LDA predicts that tetragonal Li₂PtSc (P4/mmm) (at 10 GPa) has a mean density of states in a window of roughly ±0.2 eV centred on E_F of 0.525 states/eV per atom and an average v_F of 4.460 10⁵ m/s. WC predicts that ZrCu2Pb2 (I4/mmm) (on the lattice of ZrCu2Ge2) has a mean density of states in a window of roughly ±0.2 eV centred on E_F of 0.361 states/eV per atom. HSE gives trigonal As₂B₃P₂Sb (P3m1) (on the lattice of AlB3P2As2) a mean density of states in a window of roughly ±0.2 eV centred on E_F of 0.256 states/eV per atom. LDA gives rhombohedral AlCNZr (R3m) a mean density of states in a window of roughly ±0.2 eV centred on E_F of 0.051 states/eV per atom. r²SCAN+SOC predicts that tetragonal CaLa₂Mg₃ (P4/mmm) has a mean density of states in a window of roughly ±0.2 eV centred on E_F of 0.847 states/eV per atom. GGA-PBEsol predicts that orthorhombic BGa₂Pd₃ (Pmm2) has a mean density of states in a window of roughly ±0.2 eV centred on E_F of 0.330 states/eV per atom, a Voigt–Reuss–Hill shear modulus of 47.38 GPa, a Hill Young's modulus E_H of 129.8 GPa, a direction-averaged ω_p of 5.403 eV, a direction-averaged ρλ of 12.21 10⁻¹⁶ Ω m² and a Hill-averaged Poisson ratio of 0.370. OFR2 predicts that hexagonal NbPt₃ (P6₃/mmc) (on the lattice of NbIr3) has a mean density of states in a window of roughly ±0.2 eV centred on E_F of 0.636 states/eV per atom. HSE predicts that cubic NbAl₃ (niobium trialuminide) (Pm-3m) has a mean density of states in a window of roughly ±0.2 eV centred on E_F of 0.422 states/eV per atom and an average v_F of 6.596 10⁵ m/s. r²SCAN gives orthorhombic CoSi₂Zr₂ (Immm) (on the lattice of Zr2PdSi2) a mean density of states in a window of roughly ±0.2 eV centred on E_F of 0.662 states/eV per atom. r²SCAN+rVV10 gives Nb2Pd (Fmmm) a mean density of states in a window of roughly ±0.2 eV centred on E_F of 0.672 states/eV per atom and an average v_F of 5.318 10⁵ m/s. vdW-DF2 predicts that LaAuSi (P63mc) has a mean density of states in a window of roughly ±0.2 eV centred on E_F of 0.457 states/eV per atom. GGA-PBEsol gives tetragonal Cu₂KSbSe₄ (I-42m) a mean density of states in a window of roughly ±0.2 eV centred on E_F of 0.089 states/eV per atom. LDA predicts that tetragonal AlHfIr₂Y (I-4m2) has a mean density of states in a window of roughly ±0.2 eV centred on E_F of 0.695 states/eV per atom. HSE12s gives RuAl5 (P-3m1) a mean density of states in a window of roughly ±0.2 eV centred on E_F of 0.330 states/eV per atom. optB86b-vdW predicts that tetragonal AsBaGeRu₂ (I4mm) has a mean density of states in a window of roughly ±0.2 eV centred on E_F of 0.462 states/eV per atom. GGA-PBEsol gives cubic FeV₃ (Pm-3n) a mean density of states in a window of roughly ±0.2 eV centred on E_F of 0.788 states/eV per atom. HSE gives Ta2Nb2Pt (Cm) (+3.6% uniaxial strain along [010]) a mean density of states in a window of roughly ±0.2 eV centred on E_F of 0.610 states/eV per atom, a ΔE vs. the undeformed cell of 11.54 meV/atom and a uniaxial stress (tension positive) of 5.954 GPa. SCAN gives trigonal Mo₆N (P-31m) a mean density of states in a window of roughly ±0.2 eV centred on E_F of 0.807 states/eV per atom. LDA gives Zr7Mo (P4/mmm) a mean density of states in a window of roughly ±0.2 eV centred on E_F of 1.507 states/eV per atom. r²SCAN predicts that tetragonal HfIr₂La (P4/mmm) has a mean density of states in a window of roughly ±0.2 eV centred on E_F of 0.771 states/eV per atom, an average v_F of 3.542 10⁵ m/s, a direction-averaged ω_p of 4.986 eV, a ħω_p,ab of 5.041 eV, an intraband plasma energy for polarisation parallel to the c axis of 4.873 eV and a direction-averaged ρλ of 10.55 10⁻¹⁶ Ω m². GGA-PBEsol predicts that CeFeGe3 (I4mm) (-1% uniaxial strain along [001]) (remark: doubtful: the average over energy may be far from the value at the Fermi level itself, and can even change the other way) has a mean density of states in a window of roughly ±0.2 eV centred on E_F of 1.084 states/eV per atom. r²SCAN predicts that BaAlAu2Ga (I-4m2) has a mean density of states in a window of roughly ±0.2 eV centred on E_F of 0.524 states/eV per atom, a direction-averaged ω_p of 5.240 eV, a ħω_p,ab of 5.825 eV, an intraband plasma energy for polarisation parallel to the c axis of 3.808 eV, a direction-averaged ρλ of 12.79 10⁻¹⁶ Ω m² and a basal-plane resistivity scaling figure of merit (ρ_0λ) of 10.45 10⁻¹⁶ Ω m². AM05 predicts that tetragonal HfRu₃Zr₂ (P4/mmm) (-3% uniaxial strain along [001]) has a mean density of states in a window of roughly ±0.2 eV centred on E_F of 0.303 states/eV per atom, a ΔE vs. the undeformed cell of 15.91 meV/atom and a uniaxial stress (tension positive) of -10.32 GPa. r²SCAN predicts that orthorhombic CuPt₂W (Pmmm) (on the lattice of WRh2Cu) has a mean density of states in a window of roughly ±0.2 eV centred on E_F of 0.715 states/eV per atom, an average v_F of 4.098 10⁵ m/s, a direction-averaged ω_p of 5.720 eV and a direction-averaged ρλ of 8.343 10⁻¹⁶ Ω m². r²SCAN-L gives trigonal C₂Ge₃Sn (P3m1) (at 7.5 GPa) a mean density of states in a window of roughly ±0.2 eV centred on E_F of 0.132 states/eV per atom. r²SCAN+SOC gives orthorhombic AuPt₃ (Cmmm) a mean density of states in a window of roughly ±0.2 eV centred on E_F of 1.045 states/eV per atom. r²SCAN gives cubic AlMn₂Mo (Fm-3m) (-3% biaxial strain in the (001) plane) (remark: doubtful) a mean density of states in a window of roughly ±0.2 eV centred on E_F of 0.445 states/eV per atom, an average v_F of 3.273 10⁵ m/s, a near-E_F spin polarization of -11.36 %, a largest atomic spin magnetic moment of 3.403 μB, a ΔE vs. the undeformed cell of 11.38 meV/atom and a mean in-plane stress (negative in compression) of -3.965 GPa. WC predicts that tetragonal Al₃Rh₄Ti (P4/mmm) (on the lattice of Mg3TiRh4) has a mean density of states in a window of roughly ±0.2 eV centred on E_F of 0.611 states/eV per atom. TM predicts that tetragonal C₄HfMo₂V (I4/mmm) (on the lattice of HfNb2VC4) has a mean density of states in a window of roughly ±0.2 eV centred on E_F of 0.575 states/eV per atom. r²SCAN gives La2RhTe (R-3m) a mean density of states in a window of roughly ±0.2 eV centred on E_F of 0.661 states/eV per atom and an average v_F of 4.049 10⁵ m/s. r²SCAN-L gives 3R-niobium(IV) selenide (-0.5% uniaxial strain along [11-20]) a mean density of states in a window of roughly ±0.2 eV centred on E_F of 0.971 states/eV per atom and an average v_F of 2.198 10⁵ m/s. PBEsol+SOC gives B1 indium(II) selenide (+0.75% biaxial strain in the (001) plane) a mean density of states in a window of roughly ±0.2 eV centred on E_F of 0.487 states/eV per atom and an average v_F of 8.641 10⁵ m/s.